Calculated properties

Crystal & Space group & System & Method & Remark & Result \\
\hline
manganese at the symmetric [1$\bar{1}$0] tilt boundary Σ3 (112) of fcc rhodium & - & solute in place of Rh, solute density per area 2.83 nm⁻² & r2SCAN & the solute's site lies off the boundary plane & shortest manganese-rhodium distance 2.65 Å; Q$_{Bader}$ of solute Mn 0.91 e; grain boundary expansion relative to the clean boundary, measured along the boundary normal 0.00 Å; local magnetic moment on the Mn solute 3.66 μB \\
WN & Pm$\bar{3}$m & Rh$_{\mathrm{N}}$ & optB86b-vdW on r²SCAN geometries & not checked against measurements & heat of solution of rhodium (references: bulk Rh, N$_{2}$) 3.80 eV \\